Task: estimate the r2SCAN result for Ba<sub>2</sub>MoO<sub>4</sub> (space group No. 139).
Answer: ρ<sub>calc</sub> 6.57 g/cm³, energy relative to competing phases -9 meV atom⁻¹, cohesive energy per atom 5.71 eV per atom and N(E<sub>F</sub>) 0.19 per eV per atom

Task: estimate the r2SCAN result for Mg<sub>5</sub>O<sub>4</sub>(O<sub>2</sub>) (space group No. 139).
Answer: ρ<sub>calc</sub> 3.40 g/cm³, energy relative to competing phases 204 meV atom⁻¹ and cohesive energy per atom 4.83 eV per atom

Q: What does r2SCAN give for MnFe<sub>6</sub>Co<sub>2</sub> (space group No. 12)?
A: The ρ<sub>calc</sub> is 7.99 g/cm³, the energy relative to competing phases is 82 meV atom⁻¹, the cohesive energy per atom is 4.56 eV per atom and the N(E<sub>F</sub>) is 0.64 per eV per atom.

Task: estimate the r2SCAN result for Cs4Sn2Br3Cl9 (space group Cm).
Answer: ρ<sub>calc</sub> 3.71 g/cm³, energy relative to competing phases 31 meV atom⁻¹ and cohesive energy per atom 3.07 eV per atom